According to r2SCAN+rVV10, the reaction Mo(PhEt)2 → C16H19Mo* + H* (by C-H scission; Mo(PhEt)2 = bis(ethylbenzene)molybdenum) at a full inhibitor layer of butanethiol (bound by BuSH → C4H9* + S* + ½ H2; 2.7 per nm²), less one molecule per cell, on bare W(110) (1.48 nm² cell) (remark: not checked against measurements) has a ΔE‡ (from the adsorbed state) of 0.40 eV.